First-principles data

| formula | space group | functional | remark | result |
|---|---|---|---|---|
| rhombohedral intermetallic GaAuBi2 | R3m | DFT-PBEsol | without LO-TO splitting | highest-frequency Γ mode without LO–TO splitting 167 cm-1 |
| trigonal manganese aluminum silicide (Mn2AlSi2) | P-3m1 | DFT-HSE06 | not the ground state | magnetization M 1.08 Bohr magnetons per atom |